Simulation summary

Sn5S6 [C2/m, no. 12], (1 1 0) surface plane, t_film = 11.8 Å; PBEsol+D3(BJ) (remark: doubtful: it includes the strain energy of another functional's geometry); surface energy 0.34 J/m²
Ba4SSe3 [R-3m], (11-20) surface, 9.2 Å film; HISS (remark: doubtful: it includes the strain energy of another functional's geometry); surface energy 0.66 J/m²
RuNi2Al3 [P4/mmm, no. 123], (1 0 1) surface plane, t_film = 8.4 Å; DFT-HSE06 (remark: doubtful: it includes the strain energy of another functional's geometry); surface energy 2.63 J/m²
Zr8CN2 [C2/m, no. 12], (0 1 0) surface plane, t_film = 7.7 Å; PET-OMAD-S (machine-learned potential); surface energy 1.79 J/m²
RuAsSe [P21/c, no. 14], (1 0 0) surface plane, t_film = 11.2 Å; DFT-r2SCAN; surface energy 1.11 J/m²
Au3Ag2Sn3 [P63/mcm, no. 193], (10-11) surface plane, t_film = 11.2 Å; HISS (remark: doubtful: it includes the strain energy of another functional's geometry); surface energy 0.57 J/m²
hexagonal K3Bi [P63/mmc], (0001) surface, 5.4 Å film; DFT-PBEsol; surface energy 0.19 J/m²
Pd2B [Pnnm, no. 58], (0 0 1) surface plane, t_film = 6.2 Å; DFT-HSE06 (remark: doubtful: it includes the strain energy of another functional's geometry); surface energy 1.98 J/m²
Pt2PdIn4 [R-3m, no. 166], (10-11) surface plane, t_film = 7.2 Å; DFT-PBEsol; surface energy 0.86 J/m²
Bi2O2Se [C2/c, no. 15], (0 0 1) surface plane, t_film = 5.7 Å; DFT-HSE06; surface energy 0.29 J/m²
YAsS [Pnma, no. 62], (0 1 0) surface plane, t_film = 5.7 Å; DFT-PBEsol; surface energy 1.45 J/m²
HgZnTe2 [I-42d, no. 122], (1 1 0) surface plane, t_film = 8.9 Å; HSE12s (remark: doubtful: it includes the strain energy of another functional's geometry); surface energy 0.20 J/m²
BaMgAgGe2 [I-4m2], (100) surface, 4.5 Å film; DFT-PBEsol; surface energy 0.86 J/m²
Ti3Cu2Ga [P4/mmm, no. 123], (1 0 1) surface plane, t_film = 10.8 Å; DFT-PBEsol; surface energy 2.24 J/m²
Pt2NiZn [I4/mmm, no. 139], (1 0 0) surface plane, t_film = 3.9 Å; WC (remark: doubtful: it includes the strain energy of another functional's geometry); surface energy 2.05 J/m²
HfZrSi2 [P4/mmm, no. 123], (1 1 0) surface plane, t_film = 13.3 Å; PET-OMAD-S (machine-learned potential); surface energy 1.22 J/m²
Pd2AuAg2In2 [C2/m], (110) surface, 11.3 Å film; DFT-PBEsol; surface energy 1.19 J/m²
Zn2SiO4 [I-42m, no. 121], (1 0 0) surface plane, t_film = 11.8 Å; DFT-PBEsol; surface energy 0.89 J/m²
rutile-type SiO2, (1 0 0) surface plane, t_film = 8.4 Å; MACE-MPA-0 (machine-learned potential); surface energy 0.98 J/m²; vs lab value: SiO2 (amorphous, fused silica): mean surface energy = 0.3 J/m² (approximate, solid-vapour)
SrMg2Y [P4/mmm], (110) surface, 11.1 Å film; r²SCAN+SOC; surface energy 0.72 J/m²
Ta3Mo [Imma], (001) surface, 9.2 Å film; DFT-HSE06 (remark: doubtful: it includes the strain energy of another functional's geometry); surface energy 2.70 J/m²
Cd2Zn3STe4 [R3m, no. 160], (11-20) surface plane, t_film = 6.5 Å; HISS (remark: doubtful: it includes the strain energy of another functional's geometry); surface energy 0.24 J/m²
Fe4Pt3Ni [P4/mmm, no. 123], (1 1 0) surface plane, t_film = 5.6 Å; SOGGA (remark: doubtful: it includes the strain energy of another functional's geometry); surface energy 2.68 J/m²
Mg2HfO4 [C2/m, no. 12], (0 1 0) surface plane, t_film = 8.2 Å; MACE-MPA-0 (machine-learned potential); surface energy 1.33 J/m²